Calculated properties

| crystal | space group | method | CIE L* | a* coordinate in CIELAB color space | b* coordinate in CIELAB colour space | C*_ab |
|---|---|---|---|---|---|---|
| LaMg4Al2 | Cmmm | r2SCAN meta-GGA | 85 | 2 | -2 | 2 |
| IrPdSb4 | P2_1/c | r2SCAN meta-GGA | 80 | -1 | 2 | 3 |